Calculated properties

At the DFT (PBEsol) level, K2ScTlCl6 in R3 (R3 order with 80% unlike pairs) shows a mean atomic volume of 30.4 Å3/atom.

At the r²SCAN+rVV10 level, GaN₃ScY in Imm2 shows a mean atomic volume of 11.9 Å3/atom.

According to rVV10, C₁₈H₁₂Br₄ in P1̄ (at 4 GPa) has a mean atomic volume of 10.4 Å3/atom.

According to DFT (PBEsol), chalcopyrite cadmium silicon arsenide has a mean atomic volume of 23.7 Å3/atom.

At the r2SCAN meta-GGA level, AgBPt in P3̄m1 (-3% uniaxial strain along [11-20]) shows a mean atomic volume of 13.3 Å3/atom.

At the DFT (PBEsol) level, CaIn₂O₆Si in Cc shows a mean atomic volume of 13.0 Å3/atom.

At the MACE-MPA-0 (machine-learned potential) level, CdZn₅ in Cmmm shows a mean atomic volume of 16.3 Å3/atom.

According to r2SCAN meta-GGA, Cu₂SnTe₃ in Cm (Cm order) has a mean atomic volume of 28.8 Å3/atom.

According to TM, Sr3In2O6 in I4/mmm has a mean atomic volume of 15.8 Å3/atom.

At the PET-OMat-S (machine-learned potential) level, V2Cu3Ni3 in Pmmm shows a mean atomic volume of 12.1 Å3/atom.

At the PET-MAD-S 1.6+D3(BJ) (machine-learned potential) level, Rb2Al2BiAsH2 in Pm (-1.6% uniaxial strain along [010]) shows a mean atomic volume of 25.2 Å3/atom.

At the DFT (PBEsol) level, Al₃As₆B₄N in R3m shows a mean atomic volume of 16.3 Å3/atom.